NiRhSb2Ti2 (11-20) in R3m (4.2 Å thick layer) was studied in PBEsol+SOC, where its largest atomic spin magnetic moment equals 0.440 Bohr magnetons and its magnitude of the largest atomic orbital magnetic moment equals 0.005 Bohr magnetons.